Crystal, Symmetry, Method, r²SCAN mean in-plane hole mass [mₑ]
Cu₃Ge₄Te₂I₇, P3m1, "derived from a calculation of effective masses (r²SCAN on HSE06+D3's structure, without spin-orbit coupling)", 0.59
CuTe₂I, P2₁/c, "derived from a calculation of effective masses (r²SCAN on HSE06+D3's structure, without spin-orbit coupling)", 1.26
CaSnI₄, Pmm2, "derived from a calculation of effective masses (r²SCAN on HSE06+D3's structure, without spin-orbit coupling)", 0.49
WMoTe₄, P6̄m2, "derived from a calculation of effective masses (r²SCAN on HSE06+D3's structure, without spin-orbit coupling)", 0.54
Si₂H, R3̄m, "derived from a calculation of effective masses (r²SCAN on HSE06+D3's structure, without spin-orbit coupling)", 0.42
WMo₂Te₆, P6̄m2, "derived from a calculation of effective masses (r²SCAN on HSE06+D3's structure, without spin-orbit coupling)", 0.51